First-principles data

Compound, Space group, Theory, Valence spin splitting [meV], Valence spin splitting coefficient α [eV Å], Conduction spin splitting [meV], Conduction spin splitting coefficient α [eV Å]
Sr(NH3)2Cl2, "C2/m, #12", r²SCAN with spin–orbit coupling, 0.00, 0.00, 0.00, 0.00